DFT results

[HSE06 hybrid DFT] Mo2NiPt (P2/m), 2:2 superlattice: V/N = 14 A^3/atom
[DFT-LDA] NbCo2Ga (Fm-3m): net magnetic moment μ = 0.4 Bohr magnetons per atom; vs measured: saturation moment per atom = 0.347 μB (L2_1)
[r2SCAN meta-GGA] manganese(II) telluride (MnTe) (Fm-3m) (remark: not the ground state; doubtful: it includes the strain energy of another functional's geometry): heat of formation = -0.4 eV per atom; vs measured: MnTe (P63/mmc): formation enthalpy = -26.6 kcal/mol (298 K, calorimetry)
[DFT-LDA] IrAl5 (P4/mmm): V/N = 15 A^3/atom